Simulation summary

At the r2SCAN level, Y2Zn2Te (space group R-3m) shows a volume per atom of 24 A^3/atom.
According to r2SCAN+rVV10, the rhombohedral V2Ba3S8 (10-11) surface (space group R-3m, rhombohedral) has a surface formation energy of 0.5 J/m².
According to r2SCANh, Zn11BeW12O48 (space group C2) has a volume per atom of 11 A^3/atom.
According to G0W0 with spin-orbit coupling, wurtzite CdS has a calculated Eg of 2.5 eV. Measurements on CdS (P63mc) find a band gap of 2.5 eV (298 K).
According to r2SCAN, rhombohedral Ga2Co15Sm2 (space group R-3m, rhombohedral) (remark: 4f moments left out) has a total magnetic moment per atom of 1.3 μ_B/atom.
At the r2SCAN level, orthorhombic CuGd2NaS4 (space group Cmcm, orthorhombic) shows a volume per atom of 22 A^3/atom.
At the r2SCAN level, Hf2Ta3Si4 (space group Pnma) shows a calculated Eg of 0.0 eV.
According to r2SCANh, triclinic Sn15Ca16AsO48 (space group P-1, triclinic) has a volume per atom of 12 A^3/atom.
At the HSE06 level, cubic HgMg3Te4 (space group P-43m, cubic) shows a calculated smallest direct band-gap energy Eg,dir of 1.97 eV, a calculated band gap in the presence of spin-orbit coupling of 1.68 eV, a theoretical density of 4.77 g/cm^3 and an E_hull (compound itself excluded from the hull) of 8 meV/atom.
At the r2SCAN level, the monoclinic Pt5Ge2 (100) surface (space group C2/c, monoclinic) shows a surface formation energy of 1.1 J/m².
According to the study of adsorption in HSE06 (starting from r2SCAN's structures), the (31-1) surface of Nb5In2 (space group C2/m) has a HSE06 ΔE_ads(N) of -2.60 eV.
At the r2SCAN level, monoclinic Ta2Hf2C3 (space group C2/m, monoclinic) shows a theoretical density of 13.48 g/cm^3, an atomisation energy per atom of 8.24 eV/atom and a DOS at the Fermi level of 0.28 per eV per atom.